DFT results

1. the gas-phase dissociative ionization e⁻ + Zr(NHMe)(OMe)3 → Zr(OMe)3 + NHMe⁺ (rearranged) + 2 e⁻: B2GP-PLYP-D3(BJ)//ωB97X-D3(BJ) (remark: not checked against measurements) 0 K thermochemical threshold energy 9.86 eV